Calculated properties

trigonal BaRuPtO6 (barium ruthenium platinum oxide) (#149); r2SCAN+rVV10; magnetic moment 0.22 μB per atom
tetragonal Co-Pt-Ni compound Co3Pt4Ni(100) surface (#139), 9.4 Å thick layer; r²SCAN; magnetic moment 1.11 μB per atom
Rb2LiCrI6 (rubidium lithium chromium iodide), (10-10)-cut slab, thickness ≈ 14 Å, indices referred to the ordered cell, Br substituted for the outermost I; HSE03; magnetic moment 0.30 μB per atom
tetragonal Ti-Ga compound Ti5Ga3(101) surface (#140), 6.6 Å thick layer; r²SCAN; magnetic moment 0.52 μB per atom
Cr2MnZnF8 (C2/m); r2SCAN+rVV10 (remark: not the ground state); magnetic moment 1.08 μB per atom
tetragonal RbK2OsO4 (rubidium potassium osmium oxide) (#119), (100)-oriented surface, 6.3 Å thick layer; GGA-PBEsol; magnetic moment 0.12 μB per atom
rhombohedral copper metastannate (CuSnO3) (#148); LDA; magnetic moment 0.20 μB per atom
cubic K2MnH6 (potassium manganese hydride) (#225), (110)-oriented surface, 5.7 Å thick layer; GGA-PBEsol; magnetic moment 0.33 μB per atom
Sc6ReO12 (R-3), (11-20) surface, 9.2 Å film; r²SCAN; magnetic moment 0.05 μB per atom
Cr-Co compound CrCo3, (0001)-cut slab, ca. 8 Å thick, outermost cobalt exchanged for iridium; HSE12 (remark: doubtful: the run may have ended in a false, metastable or unconverged electronic or spin state); magnetic moment 1.42 μB per atom
orthorhombic gadolinium nickelate (GdNiO3) (#62), (100)-oriented surface, 8.2 Å thick layer; HSE; magnetic moment 1.60 μB per atom
trigonal Ni-Ag-Cu compound NiAgCu4(10-10) surface (#164), 9.0 Å thick layer; HISS; magnetic moment 0.15 μB per atom